Calculated properties

- Hf4ZnInC2 (P-6m2), Ge substituting for In, 1 in 4: SCAN+rVV10 density of electronic states g(E) within roughly 0.4 eV on either side of the Fermi level 0.437 states/eV per atom
- Rb2TeSe2 (110) (#36), d_slab = 12.7 Å: MS0 electron affinity 2.58 eV
- SnGe4Si (010) (#8), d_slab = 6.1 Å, hydrogen termination: GAM (remark: doubtful: it includes the strain energy of another functional's geometry) surface energy referenced to the bulk and molecular H2 0.250 J m⁻²
- lithium niobate-type magnesium titanate, strontium-on-titanium substitution (SrTi), sublattice concentration 1/8: DFT-r2SCAN a 5.127 Å, lattice parameter c 14.00 Å, average bond length at the dopant site (3 nearest neighbors) 2.299 Å, relative change in mean atomic volume 4.696 %
- Zn2AuPt3 (110) (#123), d_slab = 4.0 Å: DFT-r2SCAN ⟨d_NN⟩ 2.658 Å, distance between the top and bottom atomic planes of the slab 2.300 Å, shortest interatomic distance 2.613 Å
- Sn2Ni3Cu2 (010) (#8), d_slab = 9.7 Å: DFT (LDA) density of electronic states g(E) within roughly 0.2 eV on either side of the Fermi level 0.713 states/eV per atom
- La2C2N4O (C2/c), P substituting for O, 1 in 6: MS0 (remark: doubtful) calculated largest spacing between adjacent energy levels near the Fermi level 1.556 eV
- CuAl3As2Se2 (P-4m2), S substituting for As, 1 in 8: DFT-r2SCAN a 3.974 Å, lattice parameter c 11.18 Å, average bond length at the dopant site (4 nearest neighbors) 2.438 Å, relative change in mean atomic volume -0.742 %
- NaC2O2 (#14), neutral sodium vacancy (VNa), 40-atom supercell, elemental reference states: DFT (LDA) (remark: doubtful: it includes the strain energy of another functional's geometry) energy of formation 3.69 eV
- ordered Ba0.5Ca0.5Pd5 (#47), neutral barium interstitial (Ba_i), 24 atoms per supercell: DFT-PBEsol density of electronic states g(E) within roughly 0.4 eV on either side of the Fermi level 0.772 states/eV per atom
- CuPt7Ca2P3 (#119), neutral copper interstitial (Cu_i), 26-atom supercell, elemental reference states: DFT-r2SCAN energy of formation 0.68 eV
- NaBC (#187): DFT-r2SCAN elastic stiffness c44 51.89 GPa, Hill-averaged Poisson ratio 0.179, longitudinal wave speed c_L in a polycrystal 10.57 km/s, isotropic aggregate V_S 6.606 km/s, θ_D from the mean sound velocity 1024 K
- CdMg2O3 (010) (#9), d_slab = 10.1 Å: DFT-r2SCAN E_surf 1.25 J m⁻²
- post-perovskite magnesium metagermanate, niobium-on-magnesium substitution (NbMg), sublattice concentration 1/6: DFT-PBEsol energy of substitution 4.34 eV
- V16SiC4 (#12), neutral vanadium vacancy (Vac_V) (site 3 of 6), 42-atom supercell, elemental reference states: DFT-HSE06 (remark: doubtful: it includes the strain energy of another functional's geometry) energy of formation 2.24 eV
- PdPt9Hf2 (#123), neutral palladium antisite on the hafnium site (PdHf), 24-atom supercell, elemental reference states: r2SCAN-L (remark: doubtful: it includes the strain energy of another functional's geometry) energy of formation 4.16 eV